Simulation summary

1. ThMnNi4 [P-6m2]: r2SCAN meta-GGA theoretical density 10.04 g/cm³, cohesive energy of the solid 4.94 eV per atom, density of states at the Fermi level 0.669 per eV per atom
2. BeAlAsTe [P3m1]: r2SCAN+rVV10 atomic volume 22.7 Å³ per atom
3. MnFe2TeSe3 [P1]: HSE06 hybrid DFT calculated bandgap 1.31 eV
4. CsAuHg [P4/nmm]: r2SCAN with spin-orbit coupling band gap calculated with r2SCAN including spin-orbit coupling 0.24 eV
5. Cu2ZnGeTe4 [I-4], temperature: 300: a constant relaxation time in r2SCAN with spin-orbit coupling undoped Seebeck coefficient at 300 K -37 μV K⁻¹
6. CuMgF4 [P21/c]: r2SCAN meta-GGA atomic volume 11.1 Å³ per atom
7. tetragonal BaCoS2: r2SCAN meta-GGA degree of spin polarisation of a current flowing in the best direction 0.0 %, maximal altermagnetic spin-splitting energy 0.00 eV, average altermagnetic spin splitting 0.000 eV
8. 1T-Gd2CBr2: HSE06+D3 calculated bandgap 0.91 eV